| compound | case | method | remark | shortest bond length from Hf to its first coordination sphere [angstrom] |
|---|---|---|---|---|
| m-HfO$_2$ | (100) biaxial strain, ε = -1.5% | PBE | doubtful | 2.053 |